At the r²SCAN level, Y<sub>2</sub>Ni<sub>16</sub>Ga in R3m shows an elastic stiffness C11 of 279 GPa, an elastic stiffness C12 of 123 GPa, an elastic stiffness C13 of 102 GPa, an elastic stiffness C33 of 318 GPa, an elastic stiffness C44 of 71.0 GPa and an elastic stiffness C14 of -2.8 GPa. At the r²SCAN level, MgRh<sub>4</sub>Zn<sub>5</sub> in C2/m shows an imaginary part of the interband dielectric function at 3 eV of 9.4 and an imaginary part of the interband dielectric function at 5 eV of 9.4. At the r²SCAN shifted to the HSE06 gap+SOC level, Li2(OH)At in Pnma shows a long-wavelength refractive index of 1.79, a high-frequency dielectric constant ε<sub>∞</sub> of 3.21, a real part of the complex refractive index at 589 nm of 1.85, a birefringence Δn at long wavelengths of 0.058, a 589 nm birefringence of 0.063 and an Abbe number of 18. At the r²SCAN level, Zr<sub>2</sub>Ni<sub>9</sub>Ga in P4/mmm shows a Ga 4p orbital occupancy per atom of 2.6 and a centre of gravity of the occupied Ga 4p states with respect to the Fermi energy of -4.29 eV.